DFT results

With r2SCAN+rVV10, we obtain for TlAgTcCl6 (space group P-31c) a mean Bader atomic volume of thallium of 31.5 Å^3, a mean Bader atomic volume of silver of 20.0 Å^3, a mean Bader atomic volume of technetium of 12.5 Å^3 and a mean Bader atomic volume of chlorine of 30.3 Å^3.

Calculations on Sc4Mg5Zr (space group P4/mmm) with r2SCAN meta-GGA yield a mean Bader atomic volume of scandium of 18.0 Å^3, a mean Bader atomic volume of magnesium of 22.3 Å^3 and a mean Bader atomic volume of zirconium of 45.8 Å^3.

Calculations on rhombohedral La3 Np1 S8 Tl3 (space group #166) with r2SCAN+rVV10 yield a mean Bader atomic volume of thallium of 32.2 Å^3, a mean Bader atomic volume of lanthanum of 21.5 Å^3, a mean Bader atomic volume of neptunium of 19.2 Å^3 and a mean Bader atomic volume of sulfur of 32.3 Å^3.

Calculations on monoclinic Ca2 Pd1 Sn3 (space group #8) with r2SCAN meta-GGA yield a mean Bader atomic volume of calcium of 15.2 Å^3, a mean Bader atomic volume of palladium of 27.3 Å^3 and a mean Bader atomic volume of tin of 31.6 Å^3.

Calculations on monoclinic H1 O5 P1 Si1 (space group #15) with r2SCAN meta-GGA yield a mean Bader atomic volume of hydrogen of 1.6 Å^3, a mean Bader atomic volume of silicon of 2.5 Å^3, a mean Bader atomic volume of phosphorus of 2.6 Å^3 and a mean Bader atomic volume of oxygen of 12.8 Å^3.

With r2SCAN+rVV10, we obtain for Ca2GaGeP (space group P21/m) a mean Bader atomic volume of calcium of 15.0 Å^3, a mean Bader atomic volume of gallium of 22.3 Å^3, a mean Bader atomic volume of germanium of 38.0 Å^3 and a mean Bader atomic volume of phosphorus of 32.7 Å^3.

Calculations on LiBi2PtO6 (space group P21/c) with r2SCAN meta-GGA yield a mean Bader atomic volume of lithium of 3.2 Å^3, a mean Bader atomic volume of bismuth of 16.8 Å^3, a mean Bader atomic volume of platinum of 11.7 Å^3 and a mean Bader atomic volume of oxygen of 12.6 Å^3.

Calculations on orthorhombic Al4 Pd2 Sc1 Y1 (space group #38) with r2SCAN meta-GGA yield a mean Bader atomic volume of yttrium of 15.4 Å^3, a mean Bader atomic volume of scandium of 12.3 Å^3, a mean Bader atomic volume of palladium of 31.1 Å^3 and a mean Bader atomic volume of aluminum of 13.7 Å^3.